- Na2AcBiSe4 (space group P2/m), neutral Se vacancy (next to 1 Ac, 2 Bi and 3 Na), 32-atom cell: DFT-HSE06 (remark: doubtful) computed widest gap near the Fermi level 0.977 eV
- PbSn₄Te₅ (space group No. 12), neutral V(Sn) (site 1 of 2), relative to the pure elements, supercell of 30 atoms: DFT (LDA) (remark: doubtful: it includes the strain energy of another functional's geometry) formation energy 1.27 eV
- ZrTiGe₂Te₂ (space group No. 99): PET-MAD-S 1.6 (machine-learned potential) shear modulus (Hill average) 47.30 GPa, Young's modulus (Hill average) 116.8 GPa, elastic constant C11 148.9 GPa, elastic constant C12 45.80 GPa, elastic constant C13 59.33 GPa, elastic constant C33 72.21 GPa
- SrIrNiSb2 (space group P4/nmm), (100) surface, 13.6 Å film: HISS (remark: doubtful: it includes the strain energy of another functional's geometry) surface energy 0.89 J/m²
- InS (space group C2/m): DD-RSH-CAM computed band gap 1.85 eV [measured: InS (β, orthorhombic, Pnnm): band gap = 2.07 eV (indirect)]
- Ti2RuSi2, (100) film, about 9 Å thick (on the ordered crystal's own axes), with Hf for the outermost Ti: DFT-r2SCAN work function 4.00 eV
- K₂CuCoH₆, (112̄0)-cut slab, around 11 Å in thickness, indices relative to the ordered structure's axes, outermost H exchanged for F: DFT-r2SCAN electron affinity 3.34 eV
- Co2Cu2Al (space group R-3m): DFT-r2SCAN (remark: doubtful: a missing or small moment may come from starting with too little spin, or none) lattice constant a 2.558 Å, lattice constant c 29.81 Å
- Li₂TaO₃ (space group No. 12), (010)-oriented surface, 8.8 Å thin film: DFT-HSE06 mean distance to the nearest neighbour 1.935 Å, distance between the film's outermost nuclei 7.474 Å, shortest distance between two atoms 1.876 Å
- Sn₂GeS₂Se₄ (space group No. 12), 2D form, 2 layers thick: r²SCAN+D3(BJ)-ATM cleavage energy 0.26 J/m²
- CaRuPb₂O₆ (space group No. 14), neutral V(O) (site 1 of 3), periodic cell with 40 atoms: PBEsol+DMFT largest lasting moment of a d shell in the paramagnet 1.854 μB, largest instantaneous moment of a d shell 2.342 μB
- CaLa₄N₄ (space group No. 87), (001)-oriented surface, 10.5 Å thin film: DFT-r2SCAN surface energy 0.48 J/m²
- LaZnAsN (space group R3m), (11-20) surface, 4.0 Å film: DFT-PBEsol computed band gap 0.00 eV
- VCo₄Ga₃ (space group No. 139), (100)-oriented surface, 8.0 Å thin film: DFT-PBEsol mean distance to the nearest neighbour 2.369 Å, distance between the film's outermost nuclei 6.561 Å, shortest distance between two atoms 2.275 Å
- B1 indium(II) selenide, Ru(In), 1 in every 16 substituted: DFT-HSE06 density of states within about 0.4 eV of the Fermi level 0.339 states/eV per atom
- Mn₄Ir₂Rh₄Pt₂AlGa₃ (space group No. 42): DFT-PBEsol formation energy -0.48 eV per atom
- Ga₆Al₂NP₇ (space group No. 8), neutral V(Al) (site 2 of 2), relative to the pure elements, supercell of 48 atoms: r²SCAN+D3(BJ) formation energy 5.18 eV
- Cu₂InAlSe₄ (space group No. 121), (100)-oriented surface, 14.2 Å thin film: DFT-r2SCAN (remark: doubtful: it includes the strain energy of another functional's geometry) surface energy 0.75 J/m²
- ZnFePO₅ (space group No. 2), neutral V(Fe) (site 2 of 2), periodic cell with 32 atoms: DFT-PBEsol computed widest gap near the Fermi level 0.572 eV, computed gap between filled and empty levels 0.572 eV
- In₂Al₅As₆Sb (space group No. 8): vdW-DF-cx computed widest gap near the Fermi level 0.878 eV, computed gap between filled and empty levels 0.878 eV
- Hg₃STe₂ (space group No. 8): rSCAN computed gap between filled and empty levels 0.000 eV
- NiAs-type niobium(II) sulfide, (101̄0)-oriented surface, 11.3 Å thin film: DFT (LDA) (remark: doubtful: it includes the strain energy of another functional's geometry) surface energy 1.20 J/m²
- Sc₁₂TiIn₃ (space group No. 123), neutral Oᵢ, relative to the pure elements, supercell of 32 atoms: BEEF-vdW (remark: doubtful: it includes the strain energy of another functional's geometry) formation energy -6.10 eV
- TiNiSi-type MnNiGe, (010)-oriented surface, 3.6 Å thin film: DFT-r2SCAN work function 4.51 eV
- W4Ni3 (space group P1), Ti substituting for W (site 2 of 4), 1 in 16: DFT-r2SCAN (remark: doubtful: the cells may differ in a second way, such as a distortion that only some of them made, so their differences needn't come from the stated change) substitution energy -0.79 eV
- La₄HF₃Cl₈ (space group No. 44): HSE06+D3 computed band gap 5.50 eV
- Sc8SnSb5 (space group I-4), Bi substituting for Sb (site 1 of 2), 1 in 10: TM (remark: doubtful: it includes the strain energy of another functional's geometry) substitution energy 0.66 eV
- Pb3Sn2STe4 (space group R3m): vdW-DF2 mean electron effective mass 0.17 electron masses
- YRuSi (space group No. 129), Ti(Ru), 1 in every 8 substituted: DFT-PBEsol substitution energy 1.09 eV
- CsLuTe2 (space group P63/mmc), (11-20) surface, 4.4 Å film: DFT-PBEsol surface energy 0.29 J/m²
- Hf3Zr2Se10, sheet: r²SCAN+D3(BJ)-ATM electron affinity 5.05 eV
- HfZrMoS₆ (space group No. 149): PET-OMat-S (machine-learned potential) (remark: doubtful: it includes the strain energy of another functional's geometry) formation energy -1.17 eV per atom